DFT results

According to PBEsol+DMFT, Ba4NaCuO6 (C2/m) has a largest lasting magnetic moment of any d shell in the paramagnetic regime of 0.000 Bohr magnetons and a maximum instantaneous local moment of a d shell of 0.800 Bohr magnetons.
According to PBEsol+DMFT, Fe3CoPt2 (P4/mmm) has a largest lasting magnetic moment of any d shell in the paramagnetic regime of 2.593 Bohr magnetons and a maximum instantaneous local moment of a d shell of 2.822 Bohr magnetons.
At the PBEsol+DMFT level, MoPt2 (I4/mmm) (on the lattice of TaPt2) shows a largest lasting magnetic moment of any d shell in the paramagnetic regime of 0.401 Bohr magnetons, a maximum instantaneous local moment of a d shell of 1.850 Bohr magnetons and a quasiparticle mass renormalization of 1.338.
At the PBEsol+DMFT level, Al$_3$Ru$_2$ (P$\bar{3}$m1) shows a largest lasting magnetic moment of any d shell in the paramagnetic regime of 0.066 Bohr magnetons, a maximum instantaneous local moment of a d shell of 1.383 Bohr magnetons and a quasiparticle mass renormalization of 1.126.
At the PBEsol+DMFT level, Pd$_3$O$_8$ (R$\bar{3}$) shows a largest lasting magnetic moment of any d shell in the paramagnetic regime of 0.309 Bohr magnetons, a maximum instantaneous local moment of a d shell of 1.176 Bohr magnetons and a quasiparticle mass renormalization of 1.628.
At the PBEsol+DMFT level, RhPtB$_2$ (F222) shows a largest lasting magnetic moment of any d shell in the paramagnetic regime of 0.106 Bohr magnetons, a maximum instantaneous local moment of a d shell of 1.254 Bohr magnetons and a quasiparticle mass renormalization of 1.090.
At the PBEsol+DMFT level, Mo$_2$Zr$_2$C$_3$ (R$\bar{3}$m) shows a largest lasting magnetic moment of any d shell in the paramagnetic regime of 0.081 Bohr magnetons, a maximum instantaneous local moment of a d shell of 1.755 Bohr magnetons and a quasiparticle mass renormalization of 1.062.
At the PBEsol+DMFT level, Ca4CoCuAg2N2 (I4/mmm) (on the lattice of Sr4CoCuAg2N2) shows a largest lasting magnetic moment of any d shell in the paramagnetic regime of 2.792 Bohr magnetons and a maximum instantaneous local moment of a d shell of 2.932 Bohr magnetons.
According to PBEsol+DMFT, MnTe (Cmc21) (+2.4% uniaxial strain along [100]) has a largest lasting magnetic moment of any d shell in the paramagnetic regime of 4.759 Bohr magnetons and a maximum instantaneous local moment of a d shell of 4.784 Bohr magnetons.
At the PBEsol+DMFT level, TiAlC (P4/nmm) shows a largest lasting magnetic moment of any d shell in the paramagnetic regime of 0.084 Bohr magnetons, a maximum instantaneous local moment of a d shell of 1.520 Bohr magnetons and a quasiparticle mass renormalization of 1.063.
According to PBEsol+DMFT, PdTiGe (P$\bar{6}$2m) has a largest lasting magnetic moment of any d shell in the paramagnetic regime of 0.154 Bohr magnetons, a maximum instantaneous local moment of a d shell of 1.641 Bohr magnetons and a quasiparticle mass renormalization of 1.191.
According to PBEsol+DMFT, TiHf$_2$S$_3$ (P$\bar{6}$2c) has a largest lasting magnetic moment of any d shell in the paramagnetic regime of 0.000 Bohr magnetons, a maximum instantaneous local moment of a d shell of 1.570 Bohr magnetons and a quasiparticle mass renormalization of 1.081.
At the PBEsol+DMFT level, Ni$_2$BaP$_2$ (I4/mmm) (+3.6% biaxial strain in the (001) plane, other dimensions held) shows a largest lasting magnetic moment of any d shell in the paramagnetic regime of 0.060 Bohr magnetons, a maximum instantaneous local moment of a d shell of 1.011 Bohr magnetons and a quasiparticle mass renormalization of 1.194.
According to PBEsol+DMFT, indium orthovanadate-V has a largest lasting magnetic moment of any d shell in the paramagnetic regime of 0.000 Bohr magnetons and a maximum instantaneous local moment of a d shell of 1.454 Bohr magnetons.
At the PBEsol+DMFT level, TiS$_2$ (titanium disulphide) (Pa$\bar{3}$) shows a largest lasting magnetic moment of any d shell in the paramagnetic regime of 0.050 Bohr magnetons, a maximum instantaneous local moment of a d shell of 1.393 Bohr magnetons and a quasiparticle mass renormalization of 1.127.
According to PBEsol+DMFT, Ag$_2$Ni$_3$Co (P2/m) has a largest lasting magnetic moment of any d shell in the paramagnetic regime of 1.579 Bohr magnetons and a maximum instantaneous local moment of a d shell of 1.841 Bohr magnetons.